Simulation summary

According to r2SCAN+rVV10, the band of the Ti-O stretch of O bonded to Hf and Ti (one mode per cell) at the reacting site after the step Hf-O-H* + Ti(OMe)4 → Hf-O-Ti(OMe)3* + MeOH (earlier: HfCl4 binds at O-H and loses Cl as HCl, then H2O replaces the grafted group's Cl with OH, releasing HCl (three times)) on α-cristobalite SiO2(101) with 4.9 single silanols per nm² (1.6 nm² cell) (remark: not checked against measurements; the product may have lower forms; less sure, as it couples to atoms that were held) has an out-of-plane IR intensity per cell of 210 km/mol.
According to PBEsol at r2SCAN's lattice, a B-on-Si substitution next to the O interstitial in zinc-blende Si0.5Ge0.5 (ordered alloy, charge -1, C1 symmetry (nearly Cs)) (remark: the structure may be metastable in r2SCAN) has a d(O–Si) at the defect (64-atom host supercell, 1 k-point) of 1.619 Å and a mean bond length d_B–Ge from the defect B to its 4 nearest Ge atoms (64-atom host supercell, 1×1×1 k-mesh) of 2.127 Å.
At the RPBE//rev-vdW-DF2 level, the reaction CH2CHCHC* → CHCHCHC* + H* on Al-terminated Ni2Al3(10-11) (remark: not checked against measurements) shows a ΔEr (each adsorbed species calculated separately) of 0.12 eV.
At the r2SCAN+rVV10 on rescaled r2SCAN geometries level, bromine trapped by the silicon vacancy in hexagonal vanadium disilicide (VSi2) (space group P6_222, hexagonal) (Br with 5 V and 9 Si neighbors, incl. vacancy formation, μ_Br from HBr with H2 released, μ_Si from pure Si) (remark: not checked against measurements) shows a solution energy E_sol excluding zero-point energy of 3.87 eV and an E_sol incl. r2SCAN ZPE of 3.88 eV.
According to PBE0-D3(BJ)/SMD//B3LYP-D4 with no outer waters, the aqueous equilibrium [Ni(C2H4NO2)2(H2O)2] + C2H4NO2⁻ ⇌ [Ni(C2H4NO2)3]⁻ + 2 H2O (ligand, in any protonation state: glycinate) (remark: the same calculation in ωB97M-V/SMD missed its lab check; the method's mean absolute error on like measurements is 10.0 log units) has a common logarithm of the equilibrium binding constant at 25 °C of 9.9.
At the r2SCAN-D4/SMD//B3LYP-D4 level, the aqueous cleavage of the Ti-N bond of Ti(NH2)3-NHTi(NH2)3 (a cluster model of a nitrogen-rich nitride of Ti) by HO2⁻ (keeping its O-O bond) (3 further explicit waters, etchant at 1 mol/L, a path on which the metal first binds the new group) (remark: this method missed its lab check; includes the metal's uptake of water; the metal may hold too few waters; forms with a further bridge, which can be much lower, were left out) shows a G_rel of the reactant complex (RC) at 25 °C, with the infinitely separated reactants set to zero of -294.7 kJ mol⁻¹, a Gibbs free energy of the first transition state (Ti-O bond formation and H transfer) relative to the separated reactants at 25 °C of -299.9 kJ mol⁻¹, a ΔG(INT1) at 25 °C relative to separated reactants (scissile bond intact, incoming non-water ligand coordinated to the metal) of -304.8 kJ mol⁻¹, a ΔG(separated reactants → Int2) at 25 °C, with the bond still intact and a new ligand other than water on the metal of -339.9 kJ mol⁻¹, a ΔG‡ for H transfer via TS3 measured from the separated reactants at 25 °C of -339.9 kJ mol⁻¹ and a Gibbs energy ΔG at 25 °C of the third intermediate referenced to the separated reactants (uncleaved bond, new ligand other than water at the metal centre) of -356.1 kJ mol⁻¹.
At the LAK on r2SCAN geometries level, an O atom (bonded to 4 In; 3.66 Å from the defect) at interstitial H (charge +1; as a hydroxyl; nearest metals In at 2.4 Å, In at 2.4 Å, In at 2.8 Å, In at 2.9 Å and In at 2.9 Å) in amorphous In-Ga-O with In:Ga = 3:1 (remark: such values missed their lab check; a learned potential made the glass; the sign means little, as η is near 1) shows an oxygen-17 quadrupolar coupling C_Q of -1.64 MHz.
According to harmonic transition-state theory on RPBE//rev-vdW-DF2, the reaction Ni(dmap)2* → Ni(CH3N(CH3)CH2C(CH3)O)(dmap)* + H* on Al/Ni-terminated NiAl(110) precovered with 4.9 Al(CH3) per nm² (1.64 nm² cell, dmap: 1-dimethylamino-2-propoxide) (remark: the barrier may be too high, as the path starts above the reactants' lowest state; any barrier to entering the layer is left out) has a log10 of the reactive sticking coefficient at 300 °C, neglecting site blocking by the layer of -41.3.
At the r²SCAN level, an In atom (with a share of the trapped electrons; neighbours O at 2.01, 2.15, 2.17 and 2.36 Å; nearest metal Ga at 2.63 Å; 1.63 Å from the defect) at an O vacancy with one H 4.0 Å away (charge -1; as H on metal; the missing O was bonded to 2 In and 2 Zn; the metals nearest to the vacant site are Ga at 1.6 Å, In at 1.6 Å, Zn at 2.1 Å, Ga at 3.2 Å and Zn at 3.4 Å) in amorphous In-Ga-Zn oxide (In:Ga:Zn = 3:1:1) (remark: such values missed their lab check, which had only other elements; a learned potential made the glass; it may ionize in a larger cell; metals trap two of the electrons, and in HSE06 such forms are almost never as stable as charge +1) shows a C_Q(¹¹⁵In) of 201 MHz and a ηQ of 0.56.
At the ωB97M-V/C-PCM//B3LYP-D4 level, the reaction SiH(SiH3)2-SiH3 + H2O (Si-Si cleavage, aqueous, Si cluster model) (no added explicit water, 1 mol L⁻¹ etchant, direct reaction path bypassing any adduct) (remark: this method missed its lab check; the change with temperature is unreliable) shows a log10 k (Eyring, per bond, k in s⁻¹, 80 °C, pure water) of -15.0 and a log10 k (Eyring, per bond, k in s⁻¹, 160 °C, pure water) of -10.7.
At the r²SCAN level, sp²-bonded a-BN with one extra Mo atom (cell average, taking the minimum-energy configuration from each cell) (remark: not checked against measurements; the glass is a bond-switching model) shows a (+2/+1) charge transition level above the VBM of 0.73 eV and a (+1/0) charge transition level above the VBM of 1.42 eV.
According to r²SCAN, Pb on Al's site in α-Al2O3 (space group R-3c) (in its lowest form at each charge) (remark: the supercell may bias an open shell's anisotropy; not checked against measurements) has a biaxial strain coefficient of the formation energy, (001) plane, tensile strain positive, charge state q = 0 of -487 meV/% and a dE_f/dε (uniaxial stress ∥ [100], tensile ε > 0, q = 0) of -172 meV/%.
At the r²SCAN level, an O atom (of a hydroxyl; neighbours In at 2.11 Å (which has 5 O), In at 2.17 Å (5 O); H at 0.974 Å; 0.97 Å from the defect) at interstitial H (charge -1; as a hydroxyl; nearest metals Ga at 2.5 Å, In at 2.7 Å, In at 2.8 Å, In at 3.2 Å and Ga at 3.2 Å) in amorphous In-Ga-Zn-O (In:Ga:Zn = 1:4:1) (remark: not checked against measurements; a learned potential made the glass; metals trap two of the electrons, and in HSE06 such forms are almost never as stable as charge +1; without the cell's charged background, about 0.2 eV higher per unit of positive charge; with the core hole its sign may differ) shows an O 1s binding energy shift in the initial-state approximation, relative to the O mean in the pristine film of 0.21 eV and an initial-state chemical shift of the O 1s XPS binding energy from the same atom's defect-free value of 0.01 eV.
At the ωB97X-D3(BJ) (ωB97X-V for some structures) level, an intermediate of the gas-phase ligand exchange MoO2(acac)2 + SiH3N(CH3)2 → MoO2(N(CH3)2)(acac) + SiH3OC(CH3)(CHC(CH3)(O)) (singlet, with both the old and the new bonds; acac: acetylacetonate) shows an entropy relative to the separated reactants at 298 K and 1 bar of -222.4 J/(mol K).
According to r²SCAN, Ga on Hf's site next to La on Zr's site in HfZrO4 (space group Pc) (polar orthorhombic phase, Hf and Zr in alternate (001) planes, charge -2) (remark: such values missed their lab check) has an initial-state O 1s BE shift vs. pristine bulk (one atom, 1.0 Å from defect center) of -0.62 eV, an initial-state O 1s BE shift vs. pristine bulk (one atom, 2.1 Å from defect center) of -0.43 eV, an initial-state O 1s BE shift vs. pristine bulk (one atom, 2.2 Å from defect center) of -0.14 eV, an initial-state O 1s BE shift vs. pristine bulk (one atom, 2.6 Å from defect center) of -0.32 eV, an initial-state O 1s BE shift vs. pristine bulk (one atom, 2.9 Å from defect center) of -0.70 eV and an initial-state O 1s BE shift vs. pristine bulk (one atom, 3.0 Å from defect center) of -0.38 eV.
At the PBEsol on rescaled r2SCAN geometries level, cleavage through a sheet of Pt on Rh sites in the (111) plane of Rh (space group Fm-3m) (4.0 Pt per nm² or 1 per 4 primitive cells of the plane, neutral cell, cut between atomic planes 2.19 Å apart) (remark: not checked against measurements; may be of another magnetic state) shows a change in unrelaxed cleavage energy per Pt atom with respect to the pristine crystal of -0.36 eV, an ideal cleavage strength (rigid separation, estimated at the opening where the r2SCAN stress peaks) of 36.6 GPa and a relative change in maximum cleavage stress with respect to the pristine crystal, estimated at the separation where the r²SCAN traction peaks of -3.4 %.
According to HISS, interstitial H near the interface of amorphous La2O3 on amorphous SiO2 (4.2 Å into the amorphous SiO2 from interface 1, bonded to 1 O at charge +1, bonded to 1 Si at charge -1) (remark: one site in one model; a metastable level in HSE06; not converged with the cell's size; its depth differs with its charge; the same calculation in HSE06 missed its lab check) has a Fermi level above the amorphous La2O3 VBM at which charge states +1 and 0 have equal formation energy of 4.86 eV.
According to HISS, P on Si's site with added H near the interface of Si2N2O on Si(001) (3.5 Å into the Si from interface 1) (remark: one site in one model; includes a wider rearrangement of the stack; an unsure charge correction; not checked against measurements) has an energy released on binding a free H atom, with the defect in charge state +1 both before and after of 3.13 eV, a binding energy relative to an isolated H atom with the Fermi level at the Si valence band maximum (positive = bound) of 4.00 eV, a BE relative to gas-phase atomic H (EF = (EC + EV)/2 of Si, positive = favorable binding) of 3.30 eV and an energy gained on binding a free hydrogen atom when the Fermi level lies at the conduction band minimum of silicon of 3.13 eV.
At the HSE level, an As-on-Si substitution next to a Sc-on-Si substitution in 4H-silicon carbide (space group P6_3mc, hexagonal) (4H polytype, charge +1, spin 1/2, on the hexagonal site of Si and the quasi-cubic site of Si, about Cs symmetry, nucleus: Si with 4 C at 1.86 to 1.90 Å, 1.88 Å from the atom with the most spin) (remark: the isotropic part lacks core polarization) shows a weakest principal silicon-29 hyperfine coupling of 27.0 MHz, an intermediate-magnitude principal value of the ²⁹Si hyperfine tensor of 27.7 MHz and a largest-magnitude principal component of A(²⁹Si) of 28.8 MHz.
According to r2SCAN with HSE06 band edges, a Sr-on-Nb substitution in B-niobium(V) oxide (space group C2/c, monoclinic) (remark: a charge may not be stable) has an E_ZPL (electron capture, initial charge 0) of 2.36 eV, a Franck–Condon shift for electron capture at charge 0 of 1.05 eV, a ⟨ħω⟩ (e⁻ capture, initial q = 0) of 71 meV, a lower-bound estimate of the Huang–Rhys parameter S for electron trapping in charge state 0 of 14.8, a classical electron capture barrier ΔEb (initial charge 0) of 0.41 eV and a full width at half maximum of the emission band at 300 K for electron capture at charge 0 of 0.68 eV.
According to RPBE//r2SCAN+rVV10, the reaction AsH2C(CH3)3(g) → AsHC(CH3)3* + H* (dissociative adsorption; AsHC(CH3)3 goes to the Al atom and H to the Sb atom) at two bonded surface atoms (bare Al and bare Sb) on clean AlSb(110) (1.61 nm² cell) (remark: r2SCAN+rVV10 missed its lab check on barriers) has an Ea (relative to the adsorbed state) of 1.19 eV, an apparent barrier referenced to separated reactants of 0.91 eV and an activation energy for the back reaction of 0.68 eV.
According to HSE06 ΔSCF on r2SCAN geometries, a C-on-As substitution next to an As vacancy defect in B3 aluminum arsenide (charge +2, atom: Al with 1 C at 1.95 Å and 2 As at 2.46 Å, 1.9 Å from the defect) (remark: such values missed their lab check, which had only other elements; one k-point can split like atoms by about 0.3 eV) has a change in aluminum 2p binding energy from its perfect-crystal value of 1.12 eV.
According to HSE06 on r2SCAN geometries, an O atom (bonded to 2 In and 2 Ga at 1.87 to 2.33 Å) in amorphous In-Ga-O with In:Ga = 1:2 (undefected host, quenched structure no. 4) (remark: such values missed their lab check; a learned potential made the glass) has an oxygen-17 quadrupolar coupling C_Q of -1.81 MHz.
According to HSE06 on r2SCAN geometries, a Zn atom (neighbours O at 1.92, 1.97 and 2.01 Å; H at 1.63 Å; nearest metal Zn at 2.93 Å; 1.63 Å from the defect) at an O vacancy holding one H (charge -1; as H on metal; the missing O was bonded to 4 Zn; nearest metals Zn at 1.9 Å, Zn at 2.0 Å, Zn at 2.1 Å, Zn at 2.2 Å and Zn at 3.4 Å) in amorphous Ga-Zn-O with Ga:Zn = 1:5 (remark: such values missed their lab check; a learned potential made the glass; it may ionize in a larger cell; metals trap two of the electrons, and in HSE06 such forms are almost never as stable as charge +1) has a ⁶⁷Zn NMR quadrupolar coupling parameter C_Q of 14.0 MHz and a ηQ of 0.80.